DFT results

According to RPBE//r²SCAN+rVV10, tetrakis(dimethylamido)hafnium adsorbed on bare Ta(110) (1.23 nm² cell) (remark: not checked against measurements) has an energy of molecular adsorption, with negative values meaning bound of -0.10 eV.

According to r²SCAN+rVV10, the reaction Hf(NMe2)4 → C8H23HfN4* + H* (by C-H scission, on the surface's metal atoms; Hf(NMe2)4 = tetrakis(dimethylamido)hafnium) at a full inhibitor layer of bis(dimethylamino)dimethylsilane (bound by SiMe2(NMe2)2 → SiC4H12N* + C2H6N*; 1.3 per nm²) on pristine cubic TaN(100), distorted (simulation cell cross-section 1.54 nm²) (remark: its electronic state is in doubt; the ideal slab's distortion is peculiar to this cell) has a q_B(reacting Ta, TS) from Bader charge analysis of 1.99 e, a q_B(reacting C, TS) from Bader charge analysis of 0.35 e and a q_B(reacting H, TS) from Bader charge analysis of -0.41 e.